According to r2SCAN, AuNbZn<sub>4</sub> (No. 191) has a computed E<sub>g</sub> (with SOC) of 0.00 eV.
At the r2SCAN level, AuNb<sub>6</sub>Ta (No. 38) shows a computed E<sub>g</sub> (with SOC) of 0.00 eV.
According to r2SCAN, Au<sub>6</sub>Ga<sub>2</sub>Mn (No. 15) has a computed E<sub>g</sub> (with SOC) of 0.00 eV.
At the r2SCAN level, GaHfRh<sub>4</sub>Zn<sub>2</sub> (No. 123) shows a computed E<sub>g</sub> (with SOC) of 0.00 eV.
At the HSE06 level, PtSeTl (No. 12) shows a computed E<sub>g</sub> (with SOC) of 0.00 eV.
According to r2SCAN, Ag<sub>2</sub>O<sub>4</sub>Te (No. 70) has a computed E<sub>g</sub> (with SOC) of 0.00 eV.
At the r2SCAN level, EuHfP2 (R-3m) shows a computed E<sub>g</sub> (with SOC) of 0.00 eV.
At the r2SCAN+rVV10 level, Bi11Sb (Cm) shows a computed E<sub>g</sub> (with SOC) of 0.00 eV.
At the r2SCAN level, NbSe<sub>2</sub>Sn (No. 187) shows a computed E<sub>g</sub> (with SOC) of 0.00 eV.
According to r2SCAN, BiCsKO<sub>3</sub> (No. 15) has a computed E<sub>g</sub> (with SOC) of 0.00 eV.
At the HSE06 level, Sr3TaAs4 (Pnma) shows a computed E<sub>g</sub> (with SOC) of 0.00 eV.
At the r2SCAN level, RuSc<sub>2</sub>Sn<sub>2</sub> (No. 12) shows a computed E<sub>g</sub> (with SOC) of 0.00 eV.
According to r2SCAN, AgAu<sub>5</sub>Zn<sub>3</sub> (No. 193) has a computed E<sub>g</sub> (with SOC) of 0.00 eV.
At the r2SCAN+rVV10 level, HfSc<sub>2</sub>Te<sub>4</sub> (No. 12) shows a computed E<sub>g</sub> (with SOC) of 0.00 eV.
According to r2SCAN, La<sub>2</sub>N<sub>4</sub>PuU (No. 10) has a computed E<sub>g</sub> (with SOC) of 0.00 eV.
At the r2SCAN level, Sb<sub>2</sub>ScTi<sub>2</sub>Zr (No. 107) shows a computed E<sub>g</sub> (with SOC) of 0.00 eV.